ordered Sn0.25Ge0.5Si0.25O2 (Cmmm), uniaxial strain ε = -1.6% along [010] / MACE-MPA-0 (machine-learned potential) / elastic strain energy: 3.301 meV per atom / uniaxial stress (tension positive): -6.746 GPa